DFT results

Na2CaP2S6·8H2O (C2/c), F atom occupying an O lattice site (FO)
functional: HSE
trap level Et − Ev (1+/1-): 2.27 eV
trap depth Ec − Et (1+/1-): 2.21 eV

La2O2Se (P-3m1), Se self-interstitial (Se_i)
functional: DD-RSH-CAM
trap level Et − Ev (0/2-): 1.88 eV
trap depth Ec − Et (0/2-): 2.05 eV

CaC2 (I4/mmm), H interstitial (H_i), growth conditions giving the lowest defect formation energy
functional: r²SCAN with HSE06 band edges
defect formation enthalpy with the Fermi energy at midgap: 0.15 eV

MgHg2Se3 (Imm2), vacancy on the Se sublattice (VSe), 4d (0, 0.16, 0.25), growth limit minimizing the defect's ΔHf
functional: r²SCAN+rVV10 with HSE06 band edges
remark: further charges may be stable
defect formation enthalpy with the Fermi energy at midgap: 0.98 eV

NaLiB2N2H10 (P-1), O atom occupying a N lattice site (ON), atomic position 2i: 0.49, 0.22, 0.12
functional: HSE
trap level Et − Ev (1+/1-): 3.01 eV
trap depth Ec − Et (1+/1-): 2.55 eV

PbPtF6(11-20) surface (R-3m), outermost layer 2 F, subsurface PbPtF2, from the bulk band edges
functional: HSE
electron affinity (EA): 5.63 eV

InxGa1−xSe (x = 0.104) (R3m), substitutionally disordered alloy
functional: HSE
band gap to the lowest conduction band at (0.5, 0, 0.5) on the Brillouin zone boundary: 1.89 eV
band gap to the lowest conduction band at (0, 0.5, 1) on the Brillouin zone boundary: 1.94 eV

Be2TeSe (I-42d)
functional: r²SCAN with HSE06 band edges
p-type Fermi-level pinning energy relative to the valence band maximum: -0.67 eV
n-type doping limit (E_CBM − EF): 0.51 eV

TaSe (R-3m)
functional: r²SCAN+rVV10
Fermi-level density of states g(EF) in the presence of SOC: 0.36 per eV per atom

Ge1−xSnx (x = 0.111) (Fd-3m), substitutionally disordered alloy
functional: r²SCAN
heat of mixing: 25.3 meV per atom
enthalpic interaction parameter: 0.256 eV per shared site
calculated density: 5.36 g/cm3
excess volume over the linear Vegard interpolation between end members: 0.3 %

AgSc(SO4)2(10-1) surface (C2/m), outermost layer 2 O, subsurface 2 O and S, from the bulk band edges
functional: r²SCAN
electron affinity (EA): 3.21 eV

Ga3AlSb4 (P-43m)
functional: r²SCAN+rVV10
nearest-neighbour Ga–Sb distance: 2.65 Å
nearest-neighbour Al–Sb distance: 2.66 Å